First-principles data

PBEsol on HSE06 geometries predicts that the complex formed by a carbon substitutional on nitrogen and a germanium substitutional on aluminum (C<sub>N</sub>–Ge<sub>Al</sub>) in 2H-aluminium nitride (charge +1, spin 1/2, about Cs symmetry, nucleus: N with 4 Al at 1.89 to 1.91 Å, 3.02 Å from the atom with the most spin, mean of 2 alike) has an isotropic ¹⁴N hyperfine coupling a of 3.29 MHz, an axial ¹⁴N hyperfine coupling b (A∥ = a + 2b) of 3.25 MHz, a quadrupole coupling eQVzz/h of ¹⁴N of 0.35 MHz and a net spin on the atom (in its Voronoi cell) of 0.062 electrons.